Simulation summary

Calculations on interstitial H in AgCu2TaTe4 (P-42m) with r2SCAN, against HSE06's band edges yield a defect's donor level, below the conduction-band bottom of 1.21 eV, a defect's acceptor level, above the valence-band top of 0.81 eV, a defect's deepest level, from the nearer band edge of 0.81 eV and a formation energy of interstitial H⁺ at the valence-band top of 1.44 eV.

Calculations on H<sub>i</sub> in cinnabar-type HgSe with r2SCAN+rVV10, against HSE06's band edges yield a defect's donor level, below the conduction-band bottom of 0.09 eV, a defect's acceptor level, above the valence-band top of 1.33 eV and a defect's deepest level, from the nearer band edge of 0.09 eV.

With r2SCAN+rVV10, against HSE06's band edges, we obtain for B<sub>C</sub> in chair graphane (CH) a defect's donor level, below the conduction-band bottom of 4.52 eV, a dopant acceptor level above the valence-band top of 1.72 eV and a defect's deepest level, from the nearer band edge of 1.72 eV.

Calculations on H<sub>i</sub> in Al1 Au1 Be2 Te4 (I-42m) with r2SCAN, against HSE06's band edges yield a defect's donor level, below the conduction-band bottom of 1.46 eV, a defect's acceptor level, above the valence-band top of 0.63 eV, a defect's deepest level, from the nearer band edge of 0.63 eV and a formation energy of interstitial H⁺ at the valence-band top of 1.19 eV.

With r2SCAN, against HSE06's band edges, we obtain for H<sub>i</sub> in Se1 Te1 Tl1 Y1 (R3m) a defect's donor level, below the conduction-band bottom of 1.37 eV, a defect's acceptor level, above the valence-band top of 0.14 eV, a defect's deepest level, from the nearer band edge of 0.14 eV and a formation energy of interstitial H⁺ at the valence-band top, from H2 gas of 1.64 eV.

With r2SCAN+rVV10, against HSE06's band edges, we obtain for interstitial H in HgBe3Te4 (P-4m2) a defect's donor level, below the conduction-band bottom of 1.13 eV, a defect's acceptor level, above the valence-band top of 0.63 eV, a defect's deepest level, from the nearer band edge of 0.63 eV and a formation energy of interstitial H⁺ at the valence-band top of 1.33 eV.

Calculations on H<sub>i</sub> in Sn1 Te3 Th1 (Pnma) with r2SCAN+rVV10, against HSE06's band edges yield a defect's donor level, below the conduction-band bottom of 1.08 eV, a defect's acceptor level, above the valence-band top of 0.39 eV, a defect's deepest level, from the nearer band edge of 0.39 eV and a formation energy of interstitial H⁺ at the valence-band top of 1.00 eV.

Calculations on Cl<sub>i</sub> in Al3 Ga1 O6 (Cm) with r2SCAN, against HSE06's band edges yield a defect's donor level, below the conduction-band bottom of 2.80 eV, a defect's acceptor level, above the valence-band top of 2.90 eV and a defect's deepest level, from the nearer band edge of 2.80 eV.

Calculations on interstitial H in K3SbO (Cm) with r2SCAN+rVV10, against HSE06's band edges yield a defect's donor level, below the conduction-band bottom of 1.00 eV, a defect's acceptor level, above the valence-band top of 0.67 eV, a defect's deepest level, from the nearer band edge of 0.67 eV and a formation energy of interstitial H⁺ at the valence-band top of 0.36 eV.

With r2SCAN, against HSE06's band edges, we obtain for interstitial H in BeSi3As2 (I-4m2) a defect's donor level, below the conduction-band bottom of 0.42 eV, a defect's deepest level, from the nearer band edge of 0.42 eV, a defect's acceptor level, above the valence-band top of 0.69 eV and a formation energy of interstitial H⁺ at the valence-band top of 1.32 eV.

With r2SCAN+rVV10, against HSE06's band edges, we obtain for interstitial H in MgAs4 (P41212) a defect's donor level, below the conduction-band bottom of 0.39 eV, a defect's acceptor level, above the valence-band top of 1.05 eV, a defect's deepest level, from the nearer band edge of 0.39 eV and a formation energy of interstitial H⁺ at the valence-band top of 0.84 eV.

With r2SCAN, against HSE06's band edges, we obtain for H<sub>i</sub> in F1 O4 Sc3 (Cc) a defect's donor level, below the conduction-band bottom of 1.67 eV, a defect's deepest level, from the nearer band edge of 1.67 eV, a defect's acceptor level, above the valence-band top of 4.04 eV and a formation energy of interstitial H⁺ at the valence-band top, from H2 gas of -2.14 eV.